Calculated properties

| formula | space group | system | functional | remark | result |
|---|---|---|---|---|---|
| tetragonal SrCuAlN | P4/nmm | - | HSE06 | - | formation enthalpy -0.47 eV per atom |
| hexagonal PuGaSn | P6/mmm | (1+1) SL | r2SCAN-L | doubtful: it includes the strain energy of another functional's geometry | formation enthalpy -0.39 eV per atom |
| orthorhombic UCo2Ni2Sn | Imm2 | (1+1) SL | GGA-PBEsol | - | reflectance (589 nm) 57.83 %; refractive index at a wavelength of 589 nm 3.672; 589 nm extinction coefficient 3.606; refractive index at a wavelength of 193 nm 1.328; 193 nm extinction coefficient 2.443 |
| orthorhombic MoWBC2 | Imm2 | (3+3) SL | GGA-PBEsol | - | electronic DOS in a window of about ±0.4 eV centered on the Fermi energy 0.434 states/eV per atom |
| monoclinic CoNiAlSi2 | P2/c | (2+2) SL | GGA-PBEsol | - | cell volume per atom 12.3 Å³/atom |
| TiPd2Al | P63/mmc | - | TPSS | - | electronic DOS in a window of about ±0.4 eV centered on the Fermi energy 0.687 states/eV per atom |
| tetragonal CeSnO4 | P4/mmm | (1+1) SL | r²SCAN | doubtful | reciprocal of the direction-averaged inverse hole effective mass 1.395 m_0 |
| monoclinic Pb3SnSe2Te2 | Cm | - | r²SCAN | doubtful | reciprocal of the direction-averaged inverse hole effective mass 0.158 m_0 |